Simulation summary

When ZnMg2Te3 [Cc, #9] is calculated with r2SCAN and r2SCAN+rVV10 (remark: signs depend on the cell's orientation), the Pockels coefficient (r33) is 2.69 pm/V, the Pockels coefficient (r62) is 1.83 pm/V, the Pockels coefficient (r11) is -1.82 pm/V, the Pockels coefficient (r21) is 1.79 pm/V, the Pockels coefficient (r42) is -1.33 pm/V and the Pockels coefficient (r23) is -1.32 pm/V.
When half-Heusler AlLiSi is calculated with DFT-r2SCAN (remark: signs depend on the cell's orientation), the Pockels coefficient (r41) is 1.21 pm/V.
We ran DFT-r2SCAN on Ag3PS4 [Pmn21] (remark: signs depend on the cell's orientation) and found that its Pockels coefficient (r33) is 3.89 pm/V, its Pockels coefficient (r13) is -2.83 pm/V, its Pockels coefficient (r51) is -2.00 pm/V, its Pockels coefficient (r23) is -1.89 pm/V and its Pockels coefficient (r42) is -1.53 pm/V.
We ran DFT-r2SCAN on CaCu2F8 [I422] (remark: signs depend on the cell's orientation) and found that its Pockels coefficient (r41) is -0.84 pm/V.
We ran r2SCAN and r2SCAN+rVV10 on chalcopyrite silver gallium selenide [I-42d, #122] (remark: signs depend on the cell's orientation) and found that its Pockels coefficient (r41) is -3.80 pm/V and its Pockels coefficient (r63) is -3.46 pm/V.
We ran DFT-r2SCAN on InGeNbO6 [P42nm, #102] (remark: signs depend on the cell's orientation) and found that its Pockels coefficient (r33) is 5.54 pm/V, its Pockels coefficient (r51) is -0.74 pm/V and its Pockels coefficient (r13) is 0.29 pm/V.
We ran DFT-r2SCAN on BeLiKF4 [P63, #173] (remark: signs depend on the cell's orientation) and found that its Pockels coefficient (r33) is -0.66 pm/V, its Pockels coefficient (r41) is 0.21 pm/V, its Pockels coefficient (r13) is 0.17 pm/V and its Pockels coefficient (r51) is 0.08 pm/V.
We ran DFT-r2SCAN on CrMgCa2N4 [Pmn21, #31] (remark: signs depend on the cell's orientation) and found that its Pockels coefficient (r33) is 2.70 pm/V, its Pockels coefficient (r23) is -0.67 pm/V, its Pockels coefficient (r51) is -0.66 pm/V, its Pockels coefficient (r42) is -0.23 pm/V and its Pockels coefficient (r13) is -0.21 pm/V.
We ran r2SCAN and r2SCAN+rVV10 on GaPSe3S [P1, #1] (remark: signs depend on the cell's orientation) and found that its Pockels coefficient (r62) is -0.57 pm/V, its Pockels coefficient (r61) is 0.53 pm/V, its Pockels coefficient (r43) is -0.44 pm/V, its Pockels coefficient (r21) is -0.22 pm/V, its Pockels coefficient (r33) is 0.19 pm/V and its Pockels coefficient (r32) is -0.11 pm/V.
We ran DFT-r2SCAN on WTaCa2N5 [Cmc21, #36] (remark: signs depend on the cell's orientation) and found that its Pockels coefficient (r33) is -3.53 pm/V, its Pockels coefficient (r51) is 3.30 pm/V, its Pockels coefficient (r23) is -2.92 pm/V, its Pockels coefficient (r42) is 1.16 pm/V and its Pockels coefficient (r13) is -0.57 pm/V.
When Ti11Ba4O26 [P1, #1] is calculated with DFT-r2SCAN (remark: signs depend on the cell's orientation), the Pockels coefficient (r12) is 0.59 pm/V, the Pockels coefficient (r41) is -0.41 pm/V, the Pockels coefficient (r63) is -0.29 pm/V, the Pockels coefficient (r43) is -0.20 pm/V, the Pockels coefficient (r52) is 0.17 pm/V and the Pockels coefficient (r62) is 0.04 pm/V.
When chalcopyrite LiInSe2 [I-42d] is calculated with r2SCAN and r2SCAN+rVV10 (remark: signs depend on the cell's orientation), the Pockels coefficient (r63) is -3.77 pm/V and the Pockels coefficient (r41) is -2.75 pm/V.
When Rb2Te2 [P-62m, #189] is calculated with r2SCAN and r2SCAN+rVV10 (remark: signs depend on the cell's orientation), the Pockels coefficient (r11) is -0.22 pm/V.
We ran r2SCAN and r2SCAN+rVV10 on wurtzite CdSe [P63mc] (remark: signs depend on the cell's orientation) and found that its Pockels coefficient (r33) is -4.05 pm/V, its Pockels coefficient (r13) is 1.91 pm/V and its Pockels coefficient (r51) is 1.85 pm/V.
We ran DFT-r2SCAN on wurtzite beryllium sulfide [P63mc, #186] (remark: signs depend on the cell's orientation) and found that its Pockels coefficient (r33) is 0.46 pm/V, its Pockels coefficient (r13) is -0.22 pm/V and its Pockels coefficient (r51) is -0.15 pm/V.
We ran DFT-r2SCAN on CdAg2SiSeS3 [Cm, #8] (remark: signs depend on the cell's orientation) and found that its Pockels coefficient (r53) is -0.37 pm/V, its Pockels coefficient (r62) is -0.26 pm/V, its Pockels coefficient (r21) is 0.23 pm/V and its Pockels coefficient (r33) is 0.02 pm/V.
We ran DFT-r2SCAN on SnAl2O4 [Ama2, #40] (remark: signs depend on the cell's orientation) and found that its Pockels coefficient (r51) is 3.86 pm/V, its Pockels coefficient (r13) is 2.69 pm/V, its Pockels coefficient (r23) is 2.40 pm/V, its Pockels coefficient (r42) is 1.16 pm/V and its Pockels coefficient (r33) is 0.63 pm/V.
When calcium zinc oxysulfide (CaZnOS) [P63mc, #186] is calculated with DFT-r2SCAN (remark: signs depend on the cell's orientation), the Pockels coefficient (r33) is 3.12 pm/V, the Pockels coefficient (r13) is 0.67 pm/V and the Pockels coefficient (r51) is 0.47 pm/V.
We ran DFT-r2SCAN on Hf3GeO8 [P-43m, #215] (remark: signs depend on the cell's orientation) and found that its Pockels coefficient (r41) is 1.51 pm/V.
We ran DFT-r2SCAN on lithium niobite (LiNbO2) [R3m, #160] (remark: signs depend on the cell's orientation) and found that its Pockels coefficient (r22) is 1.59 pm/V, its Pockels coefficient (r33) is -1.02 pm/V, its Pockels coefficient (r51) is 0.03 pm/V and its Pockels coefficient (r13) is 0.02 pm/V.
When K3LaAs2O8 [P21, #4] is calculated with DFT-r2SCAN (remark: signs depend on the cell's orientation), the Pockels coefficient (r22) is 0.85 pm/V, the Pockels coefficient (r12) is -0.46 pm/V, the Pockels coefficient (r32) is 0.24 pm/V, the Pockels coefficient (r52) is 0.22 pm/V, the Pockels coefficient (r41) is 0.21 pm/V and the Pockels coefficient (r43) is 0.12 pm/V.
We ran r2SCAN and r2SCAN+rVV10 on Ag2Y2Te3Se [Cm, #8] (remark: signs depend on the cell's orientation) and found that its Pockels coefficient (r13) is -0.52 pm/V, its Pockels coefficient (r42) is -0.25 pm/V, its Pockels coefficient (r62) is 0.17 pm/V and its Pockels coefficient (r21) is -0.07 pm/V.
We ran DFT-r2SCAN on orthorhombic lanthanum dititanate [Cmc21, #36] (remark: signs depend on the cell's orientation) and found that its Pockels coefficient (r33) is -16.6 pm/V, its Pockels coefficient (r51) is -16.1 pm/V, its Pockels coefficient (r13) is -11.9 pm/V, its Pockels coefficient (r23) is -3.57 pm/V and its Pockels coefficient (r42) is 2.41 pm/V.
We ran r2SCAN and r2SCAN+rVV10 on KLaSiS4 [P21] (remark: signs depend on the cell's orientation) and found that its Pockels coefficient (r12) is 2.24 pm/V, its Pockels coefficient (r32) is 1.49 pm/V, its Pockels coefficient (r61) is 0.46 pm/V, its Pockels coefficient (r52) is -0.42 pm/V, its Pockels coefficient (r22) is 0.30 pm/V and its Pockels coefficient (r43) is 0.23 pm/V.